r²SCAN run on hafnium iron boride (HfFeB4) (space group Cmmm, No. 65) finished: Fermi-level DOS including spin-orbit effects = 0.22 per eV per atom, E_coh (SOC) = 6.50 eV/atom
r²SCAN run on manganese tantalum selenide (Mn2TaSe4) (space group P-1, No. 2) finished: Fermi-level DOS including spin-orbit effects = 0.06 per eV per atom